Computed values

Task: estimate the r²SCAN result for an Ag interstitial defect in Ta (elemental tantalum) (space group No. 136).
Answer: Bader charge of Ag -1.14 e, magnetic moment of Ag 0 μB, relaxation volume 22.3 Å³ and shortest Ag-Ta distance 2.43 Å

Task: estimate the r²SCAN molecular dynamics result for one impact of a neutral 25 eV Ar atom on α-quartz SiO₂(0001) bearing 9.7 nm⁻² geminal silanols, OH-to-F exchanged at 9.7 nm⁻² (incident along the normal, aimed at a point 0.1 Å from the highest Si atom, on a line that passes 0.91 Å from F 1.3 Å above the top and 0.10 Å from Si at the top, slab at 0 K, depths below the host's highest atom, negative above it) (remark: the total energy wasn't well conserved; one trajectory, not a mean).
Answer: gain in potential energy (at 1.2 fs) -0.01 eV, gain in potential energy (at 7.1 fs) 0.12 eV, gain in potential energy (at 13 fs) 1.45 eV, gain in potential energy (at 20.4 fs) 6.76 eV, gain in potential energy (at 29.8 fs) 5.55 eV and gain in potential energy (at 44.2 fs) 11.01 eV

Task: estimate the one-shot HSE06 on r²SCAN+rVV10 orbitals and geometries result for a free-standing (010) film of 6 cation layers cut from polar orthorhombic (Pca21) Hf0.5Zr0.5O2 (polar axis c, Hf and Zr in alternate planes, 1×2 cell, bare) (remark: not checked against measurements; it may have no barrier to the lower form; only metastable; the k-mesh can miss a band edge).
Answer: ionisation energy (face with the higher vacuum level) 8.93 eV, ionisation energy (face with the lower vacuum level) 8.13 eV, electron affinity (face with the higher vacuum level) 3.58 eV and electron affinity (face with the lower vacuum level) 2.78 eV

Task: estimate the ωB97M-V/SMD//B3LYP-D4 result for the aqueous oxidation of the Si-Si bond of Si(OH)3-SiH2CH3 (a cluster model of carbon-doped silicon) by H2O2 (3 further explicit waters, etchant at 1 mol/L, multistep oxidation) (remark: this method missed its lab check).
Answer: Gibbs energy barrier at 25 °C (largest rise from the reactants or any minimum reached first) 104.8 kJ/mol, log10 of the Eyring rate per bond in s⁻¹ (25 °C, 1 mol/L of etchant) -5.6 and log10 of the second-order Eyring rate constant per bond in L mol⁻¹ s⁻¹ (25 °C, dilute limit) -5.6

Task: estimate the r²SCAN+rVV10//rev-vdW-DF2 result for Ir(CH₂CHCH₂)₃* dissociation to Ir(CH₂CHCH₂)₂(CH₂CHCH)* + H* on NH/Ir(111) with 3.7 NH species/nm² (1.61 nm² cell) (remark: the same calculation in rev-vdW-DF2 missed its lab check on clean surfaces' barriers; counts from the reactant's rearranged layer; the top may be too high, as its layer is in a higher form than the reactant's; the search may have missed a lower arrangement of the layer; the barrier may be far too high, as the top wasn't joined to the reactant; the barrier may be too low, as DFT didn't follow the whole path; any barrier to entering the layer is left out; no saddle, as the path falls straight to the products).
Answer: energy of the proposed path's top relative to the gas-phase reactant -0.52 eV

Q: What does ωB97M(2) with measured sublimation enthalpies and rev-vdW-DF2's formation energy of the solid give for the reaction Cu(acac)2(g) + 3 Al(C2H5)3(g) → CuAl(s) + 2 Al(C2H5)2(acac)(g) + 5 C2H4(g) + 5/2 H2(g) (acac: acetylacetonate) (remark: the same calculation in ωB97M-V missed its lab check)?
A: The reaction enthalpy at 298 K is -1.56 eV.

Task: estimate the RPBE//rev-vdW-DF2 result for the reaction ScCp3* → ScCp2* + (Cp)* on Al/Sc-terminated Al3Sc(111) precovered with 15.3 Al per nm² (2.03 nm² cell) (remark: the surface itself rearranges; the layer rearranges into a higher form than its reference, and a lower one may exist; only an estimate, as no saddle converged).
Answer: activation barrier from the adsorbed reactant 0.83 eV and energy of the transition state relative to the gas-phase reactant 0.92 eV

Task: estimate the HSE result for Ge at the Al position paired with Ti at the Al position in wurtzite aluminium nitride (charge +1, spin 1/2, about Cs symmetry, nucleus: Ti with 4 N at 1.95 to 2.11 Å, part of the defect and with the most spin) (remark: transition-metal guests' couplings missed their lab check; much of the isotropic part may be the PAW potential's error; the orbital term is left out, and may be large).
Answer: principal ⁴⁷Ti hyperfine value (smallest in size) 14.6 MHz, principal ⁴⁷Ti hyperfine value (middle in size) 29.3 MHz, principal ⁴⁷Ti hyperfine value (largest in size) 68.6 MHz and core-polarization part of the isotropic ⁴⁷Ti hyperfine coupling 54.7 MHz